crystal  system  functional  remark  quadrupole coupling C_Q of ¹⁷O [MHz]  field-gradient asymmetry η
melt-quenched amorphous InGaZnO4 (quench rate 3 K/ps)  O atom (bonded to 2 In and 1 Ga at 1.82 to 2.18 Å), defect-free, melt-quenched sample 7  r2SCAN  such values missed their lab check; a learned potential made the glass  4.34  0.68